SevenNet-0 (machine-learned potential) gives CeZnIn (P63/mmc) (+0.75% biaxial strain in the (11-20) plane) a ΔE vs. the undeformed cell of 0.384 meV per atom and an average in-plane stress (tensile positive) of 0.343 GPa.
r2SCAN+D3(BJ) gives C18H16N2O4 (P-1) (-1% biaxial strain in the (100) plane) a ΔE vs. the undeformed cell of 0.097 meV per atom and an average in-plane stress (tensile positive) of -0.148 GPa.
r2SCAN meta-GGA gives Au$_{2}$CdGeS$_{4}$ (#31) (+0.8% (100) biaxial strain) a ΔE vs. the undeformed cell of 0.312 meV per atom and an average in-plane stress (tensile positive) of 0.353 GPa.
r2SCAN meta-GGA predicts that chalcopyrite cadmium germanium diarsenide (-0.75% (110) biaxial strain) has a ΔE vs. the undeformed cell of 1.080 meV per atom and an average in-plane stress (tensile positive) of -0.875 GPa.
PET-OMat-S+D3(BJ) (machine-learned potential) gives Ag3PSe4 (Pmn21) (+0.8% biaxial strain in the (100) plane) a ΔE vs. the undeformed cell of 0.706 meV per atom and an average in-plane stress (tensile positive) of 0.589 GPa.
PET-MAD-S 1.6 (machine-learned potential) predicts that ZrPdSi (#62) (+3% (001) biaxial strain) has a ΔE vs. the undeformed cell of 24.62 meV per atom and an average in-plane stress (tensile positive) of 7.777 GPa.
PET-MAD-S 1.6 (machine-learned potential) gives In4N3P (Cm) (+1.6% biaxial strain in the (001) plane) a ΔE vs. the undeformed cell of 5.038 meV per atom and an average in-plane stress (tensile positive) of 2.799 GPa.
PET-OMat-S (machine-learned potential) gives Ni$_{3}$Au$_{4}$ (#139) (uniaxial [100] strain of +2.4%) a ΔE vs. the undeformed cell of 0.825 meV per atom and a uniaxial stress (tension positive) of 0.643 GPa.
MACE-MPA-0 (machine-learned potential) predicts that ZrPt$_{7}$ (#225) (uniaxial [111] strain of +1.5%) has a ΔE vs. the undeformed cell of 2.624 meV per atom and a uniaxial stress (tension positive) of 3.447 GPa.
DFT (PBEsol) gives Pb$_{3}$CdSnTe$_{5}$ (#160) (-0.8% (0001) biaxial strain) a ΔE vs. the undeformed cell of 0.852 meV per atom and an average in-plane stress (tensile positive) of -0.517 GPa.
PET-OMAD-S (machine-learned potential) gives LaTa$_{2}$Ge$_{2}$ (#139) (+1.5% biaxial strain parallel to (100), zero out-of-plane strain) a ΔE vs. the undeformed cell of 5.978 meV per atom and an average in-plane stress (tensile positive) of 3.231 GPa.
Stillinger-Weber (force field) predicts that Hg$_{4}$ZnSeTe$_{4}$ (#119) (-2% (001) biaxial strain) has a ΔE vs. the undeformed cell of 4.473 meV per atom and an average in-plane stress (tensile positive) of -1.125 GPa.